{"formula": "RbTlIBr", "sg": "P4/mmm, no. 123", "xc": "r2SCAN+rVV10", "dNN(Rb–Br) [angstrom]": 3.44, "dNN(Tl–I) [angstrom]": 3.44}
{"formula": "MgRh4In3", "sg": "I4/mmm, no. 139", "xc": "r2SCAN meta-GGA", "dNN(Rh–In) [angstrom]": 2.73, "dNN(Mg–Rh) [angstrom]": 2.75}
{"formula": "YTeBr", "sg": "Pmmn", "xc": "r2SCAN+rVV10", "dNN(Y–Br) [angstrom]": 2.81, "dNN(Y–Te) [angstrom]": 3.04}
{"formula": "Tl2AgHgCl6", "sg": "C2/m", "xc": "r2SCAN+rVV10", "dNN(Hg–Cl) [angstrom]": 2.36, "dNN(Ag–Cl) [angstrom]": 2.46, "dNN(Tl–Cl) [angstrom]": 3.17}
{"formula": "Sr2ZnAs2", "sg": "Ibam, no. 72", "xc": "r2SCAN+rVV10", "dNN(Zn–As) [angstrom]": 2.55, "dNN(Sr–Zn) [angstrom]": 3.11}
{"formula": "C11H13N5O4S", "sg": "P-1, no. 2", "xc": "r2SCAN+rVV10", "dNN(H–N) [angstrom]": 1.01, "dNN(C–H) [angstrom]": 1.08, "dNN(C–O) [angstrom]": 1.32, "dNN(C–N) [angstrom]": 1.33, "smallest carbon–carbon separation d_min [angstrom]": 1.37, "dNN(O–S) [angstrom]": 1.44}
{"formula": "Pb2Pa2Se7", "sg": "Imm2, no. 44", "xc": "r2SCAN+rVV10", "dNN(Pb–Se) [angstrom]": 2.78, "dNN(Pa–Se) [angstrom]": 2.83}
{"formula": "HfRh2Au", "sg": "P4/mmm", "xc": "r2SCAN meta-GGA", "dNN(Hf–Rh) [angstrom]": 2.79, "dNN(Rh–Au) [angstrom]": 2.79}
{"formula": "Ca2PtAlO6", "sg": "P21/c, no. 14", "xc": "r2SCAN meta-GGA", "dNN(Al–O) [angstrom]": 1.89, "dNN(Pt–O) [angstrom]": 1.98, "dNN(Ca–O) [angstrom]": 2.31}
{"formula": "Ba2PtSi3", "sg": "Pmm2, no. 25", "xc": "r2SCAN meta-GGA", "dNN(Pt–Si) [angstrom]": 2.37, "smallest silicon–silicon separation d_min [angstrom]": 2.42, "dNN(Ba–Si) [angstrom]": 3.46, "dNN(Ba–Pt) [angstrom]": 3.48}
{"formula": "WMo", "sg": "Cm", "xc": "r2SCAN meta-GGA", "smallest molybdenum–molybdenum separation d_min [angstrom]": 2.73, "dNN(W–Mo) [angstrom]": 2.73}
{"formula": "HfMnAs2", "sg": "P-6m2", "xc": "r2SCAN meta-GGA", "dNN(Mn–As) [angstrom]": 2.58, "dNN(Hf–As) [angstrom]": 2.69}
{"formula": "Ba2PuAmO6", "sg": "Fm-3m, no. 225", "xc": "r2SCAN meta-GGA", "dNN(Pu–O) [angstrom]": 2.19, "dNN(Am–O) [angstrom]": 2.20, "dNN(Ba–O) [angstrom]": 3.11}
{"formula": "V8Fe", "sg": "I4/mmm, no. 139", "xc": "r2SCAN meta-GGA", "dNN(V–Fe) [angstrom]": 2.53, "smallest vanadium–vanadium separation d_min [angstrom]": 2.56}
{"formula": "Ca3SnCl2", "sg": "Immm, no. 71", "xc": "r2SCAN+rVV10", "dNN(Ca–Sn) [angstrom]": 2.98, "dNN(Ca–Cl) [angstrom]": 2.99}
{"formula": "Ca2Cu3Ga", "sg": "P63/mmc, no. 194", "xc": "r2SCAN meta-GGA", "dNN(Cu–Ga) [angstrom]": 2.63, "dNN(Ca–Cu) [angstrom]": 3.05}
{"formula": "Rb2CdCrCl6", "sg": "I4/mmm", "xc": "r2SCAN+U+rVV10", "dNN(Cr–Cl) [angstrom]": 2.40, "dNN(Cd–Cl) [angstrom]": 2.51, "dNN(Rb–Cl) [angstrom]": 3.57}
{"formula": "K2BiPuO6", "sg": "Fm-3m, no. 225", "xc": "r2SCAN meta-GGA", "dNN(Pu–O) [angstrom]": 2.01, "dNN(Bi–O) [angstrom]": 2.29, "dNN(K–O) [angstrom]": 3.05}
{"formula": "Sr4ZnFe3O12", "sg": "Im-3m, no. 229", "xc": "r2SCAN+U", "dNN(Fe–O) [angstrom]": 1.83, "dNN(Zn–O) [angstrom]": 2.03, "dNN(Sr–O) [angstrom]": 2.73}
{"formula": "CsSrPuCl6", "sg": "P-31c, no. 163", "xc": "r2SCAN+rVV10", "dNN(Pu–Cl) [angstrom]": 2.73, "dNN(Sr–Cl) [angstrom]": 2.88, "dNN(Cs–Cl) [angstrom]": 3.43}
{"formula": "Hf6TiSb2", "sg": "P-62m, no. 189", "xc": "r2SCAN meta-GGA", "dNN(Hf–Ti) [angstrom]": 2.68, "dNN(Hf–Sb) [angstrom]": 2.94}
{"formula": "LaIr2Ga3", "sg": "Cmcm", "xc": "r2SCAN meta-GGA", "dNN(Ir–Ga) [angstrom]": 2.49, "dNN(La–Ga) [angstrom]": 3.12}
{"formula": "Sc8FeCo2", "sg": "C2/m, no. 12", "xc": "r2SCAN meta-GGA", "dNN(Sc–Co) [angstrom]": 2.44, "dNN(Sc–Fe) [angstrom]": 2.71}
{"formula": "Nd2WO6 (neodymium oxytungstate)", "sg": "P212121, no. 19", "xc": "r2SCAN meta-GGA", "dNN(W–O) [angstrom]": 1.85, "dNN(Nd–O) [angstrom]": 2.33}